Compound & System & Theory & Remark & Reaction energy of ligand uptake [eV] \\
\hline
amorphous Al2O3 with 7.2 F per nm² & reaction AlBr2* + F* + SiBr4(g) → AlBr3* + SiFBr3(g) at a top Al atom (originally bonded to 2 O and 2 F), 1.11 nm² cell & ωB97M-V//r2SCAN+rVV10 & not checked against measurements; a state may be metastable; one patch of a glass that a learned potential made; the surface is metastable, as it has a lower form & 0.96 \\
α-AlF3(01-12) at its fivefold-coordinated site & reaction Al* + F* + H2(g) → AlH* + HF(g) at a top Al atom (originally bonded to 5 F), 1.92 nm² surface cell & ωB97M-V//r2SCAN+rVV10 & not checked against measurements; a state may be metastable & 2.28 \\